Computed values

[a photodiode's simulation (drift-diffusion from r2SCAN+rVV10 and HSE06, with an input set by hand)] monoclinic Cu2ZrSe3 (space group C2/m), wavelength: 940, thickness: 600, diameter: 5, bias: 1.2, gap: HSE06, bands: hse06, shift: -0.08 (remark: with an input set by hand): photodiode bandwidth = 16.74 GHz, quantum efficiency at 940 nm = 82 %, bandwidth-efficiency product = 13.71 GHz, saturation current density = 6706.0 A/cm²
[a photodiode's simulation (drift-diffusion, with HSE06's gap and carriers and r2SCAN's spectrum)] AgCuCdSiS4 (space group I-4) (remark: for evenly absorbed light, since the calculation absorbs none): photodiode bandwidth = 6.63 GHz, saturation current density = 2232.4 A/cm²
[a photodiode's simulation (drift-diffusion, with HSE06's gap and AMSET on r2SCAN's bands)] orthorhombic TlBi3O4Br2 (space group Amm2): photodiode bandwidth = 2.19 GHz, bandwidth-efficiency product = 1.51 GHz, saturation current density = 2006.7 A/cm²
[a photodiode's simulation (drift-diffusion, with HSE06's gap and AMSET on r2SCAN's bands)] monoclinic Ag2TeO3 (space group P2_1/c): photodiode bandwidth = 0.22 GHz, bandwidth-efficiency product = 0.15 GHz, saturation current density = 67.2 A/cm², quantum efficiency at 355 nm = 71 %
[a photodiode's simulation (drift-diffusion, with HSE06's gap and AMSET on r2SCAN's bands)] Rb2Nb3Cl9 (space group C2/m): photodiode bandwidth = 0.01 GHz, bandwidth-efficiency product = 0.01 GHz, saturation current density = 0.7 A/cm², quantum efficiency at 355 nm = 94 %
[a photodiode's simulation (drift-diffusion, with HSE06's gap and AMSET on r2SCAN's bands)] monoclinic Ba2PbO3 (space group P2_1/c), wavelength: 355, thickness: 2000, diameter: 50, bias: 3, gap: HSE06, bands: semilocal: photodiode bandwidth = 0.48 GHz, quantum efficiency at 355 nm = 76 %, bandwidth-efficiency product = 0.36 GHz, saturation current density = 199.6 A/cm²
[a photodiode's simulation (drift-diffusion, with HSE06's gap and carriers and r2SCAN+rVV10's spectrum)] zinc blende GaP (remark: for evenly absorbed light, since the calculation absorbs none): photodiode bandwidth = 65.95 GHz, saturation current density = 32420.4 A/cm²
[a photodiode's simulation (drift-diffusion, with HSE06's gap and AMSET on r2SCAN's bands)] InGaSnO5 (space group P2/m): photodiode bandwidth = 0.25 GHz, bandwidth-efficiency product = 0.17 GHz, saturation current density = 72.6 A/cm², quantum efficiency at 355 nm = 68 %
[a photodiode's simulation (drift-diffusion, with HSE06's gap and AMSET on r2SCAN+U's bands)] orthorhombic RaPtS2 (space group Cmcm): photodiode bandwidth = 3.55 GHz, bandwidth-efficiency product = 3.15 GHz, saturation current density = 1565.5 A/cm²
[a photodiode's simulation (drift-diffusion, with HSE06's gap and AMSET on r2SCAN's bands)] rhombohedral AgAsS2 (space group R-3) (remark: for evenly absorbed light, since the calculation absorbs none): photodiode bandwidth = 0.58 GHz, saturation current density = 126.9 A/cm²
[a photodiode's simulation (drift-diffusion, with HSE06's gap and AMSET on r2SCAN's bands)] Ba2ZnGe2OS6 (space group P-421m): photodiode bandwidth = 0.59 GHz, bandwidth-efficiency product = 0.51 GHz, saturation current density = 139.3 A/cm², quantum efficiency at 355 nm = 86 %
[a photodiode's simulation (drift-diffusion, with HSE06's gap and AMSET on r2SCAN's bands)] monoclinic NaTl3Th2Te6 (space group C2/m), wavelength: 380, thickness: 500, diameter: 5, bias: 0, gap: HSE06, bands: semilocal: photodiode bandwidth = 8.56 GHz, quantum efficiency at 380 nm = 100 %, bandwidth-efficiency product = 8.56 GHz, saturation current density = 1000.1 A/cm²
[a photodiode's simulation (drift-diffusion, with HSE06's gap and AMSET on r2SCAN's bands)] triclinic Bi4O7 (space group P-1): photodiode bandwidth = 0.67 GHz, bandwidth-efficiency product = 0.67 GHz, saturation current density = 138.3 A/cm², quantum efficiency at 355 nm = 100 %
[a photodiode's simulation (drift-diffusion, with HSE06's gap and carriers and r2SCAN+rVV10's spectrum)] tetragonal KLiS (space group P4/nmm) (remark: for evenly absorbed light, since the calculation absorbs none): photodiode bandwidth = 1.475 GHz, saturation current density = 334.4 A/cm²
[a photodiode's simulation (drift-diffusion, with HSE06's gap and AMSET on r2SCAN's bands)] rhombohedral PbS2 (space group R-3m): photodiode bandwidth = 3.84 GHz, bandwidth-efficiency product = 3.84 GHz, saturation current density = 464.9 A/cm², quantum efficiency at 355 nm = 100 %
[a photodiode's simulation (drift-diffusion, with HSE06's gap and AMSET on r2SCAN's bands)] orthorhombic ZrMo2O8 (space group Pmn2_1): photodiode bandwidth = 1.41 GHz, bandwidth-efficiency product = 1.41 GHz, saturation current density = 132.2 A/cm², quantum efficiency at 193 nm = 100 %